{"compound": "(0001) Ta2O3(SeO4)2 surface", "space_group": "R-3m", "system": "top layer O, then Se, from the bulk band edges", "method": "DFT-HSE06", "ionization energy [eV]": 10.39}
{"compound": "C12H12Dy2N2O16", "space_group": "P-1", "system": "(100) surface, ending in H (out of CH) over H (out of HN), H, half a plane of O, N (out of HN), C, C, CHO (out of CH2O) and 2 O, from the bulk band edges", "method": "DFT-HSE06", "remark": "4f levels left out", "ionization energy [eV]": 6.61}
{"compound": "(100) BaAl2Te4 surface", "space_group": "P4/nbm", "system": "top layer 2 Te, then BaAl2, from the bulk band edges", "method": "r2SCAN+rVV10", "ionization energy [eV]": 5.72}
{"compound": "(110) Cu2InO4 surface", "space_group": "I4_1/a", "system": "top layer O, then 2 Cu, from the bulk band edges", "method": "DFT-HSE06", "ionization energy [eV]": 7.51}